Simulation summary

Formula & Case & Functional & Remark & Result \\
\hline
V_O in amorphous In-Zn-O (In:Zn = 1:2 at. ratio) & sample #6, 156 atoms & HISS + transition-state theory with r2SCAN prefactors & a learned potential made the glass; not checked against measurements & log₁₀(D₀ / cm² s⁻¹) for charge state +2, 100–400 °C 0.3 \\
interstitial hydrogen in amorphous indium gallium zinc oxide (In:Ga:Zn = 1:3:6) & sample #1, 154 atoms & HISS + transition-state theory with r2SCAN prefactors & a learned potential made the glass; the activation energy is too high, to judge by measurements & log₁₀(D₀ / cm² s⁻¹) for charge state +1, 100–400 °C -1.3 \\
H_i in a-In-Ga-O (In:Ga = 1:5) & sample #3, 180 atoms & r2SCAN + transition-state theory & a learned potential made the glass; the activation energy is too high, to judge by measurements & log₁₀(D₀ / cm² s⁻¹) for charge state +1, 100–400 °C -0.5 \\
interstitial H in amorphous InGaZnO4 of low density (5.53 g/cm³) & 168-atom sample no. 8 & r2SCAN + transition-state theory & a learned potential made the glass; the activation energy is too high, to judge by measurements & log₁₀(D₀ / cm² s⁻¹) for charge state +1, 100–400 °C -1.3 \\
H_i in a-In-Zn-O (In:Zn = 1:3) & sample #4, 153 atoms & HSE06 (relaxed in HSE06) + transition-state theory with r2SCAN prefactors & a learned potential made the glass; the activation energy is too high, to judge by measurements & log₁₀(D₀ / cm² s⁻¹) for charge state +1, 100–400 °C -1.3 \\
an O vacancy in amorphous Ga-Zn oxide (Ga:Zn = 5:1) & 174-atom sample no. 7 & HSE06 (relaxed in HSE06) + transition-state theory with r2SCAN prefactors & a learned potential made the glass; not checked against measurements & log₁₀(D₀ / cm² s⁻¹) for charge state +2, 100–400 °C -2.0 \\
an O vacancy in amorphous In-Zn oxide (In:Zn = 2:1) & 168-atom sample no. 8 & HSE06 (relaxed in HSE06) + transition-state theory with r2SCAN prefactors & a learned potential made the glass; not checked against measurements; corrected for the glass's own relaxation & log₁₀(D₀ / cm² s⁻¹) for charge state +2, 100–400 °C 0.9 \\
V_O defect in amorphous In-Ga-Zn oxide, In/Ga/Zn = 3/1/1 & sample #6, 168 atoms & HISS + transition-state theory with r2SCAN prefactors & a learned potential made the glass; not checked against measurements & log₁₀(D₀ / cm² s⁻¹) for charge state +2, 100–400 °C 0.2 \\
interstitial H in amorphous In-Ga-Zn oxide (In:Ga:Zn = 4:1:1) & 174-atom sample no. 1 & HSE06 (relaxed in HSE06) + transition-state theory with r2SCAN prefactors & a learned potential made the glass; the activation energy is too high, to judge by measurements & log₁₀(D₀ / cm² s⁻¹) for charge state +1, 100–400 °C -0.8 \\
H_i in a-In-Ga-O (In:Ga = 1:2) & sample #4, 180 atoms & r2SCAN + transition-state theory & a learned potential made the glass; the activation energy is too high, to judge by measurements & log₁₀(D₀ / cm² s⁻¹) for charge state +1, 100–400 °C -1.5 \\